Calculations on a (100) film of MgBiS2Br (about 13 Å thick (on the ordered crystal's own axes)) with MS-PBEl yield a calculated smallest direct gap of 1.535 eV.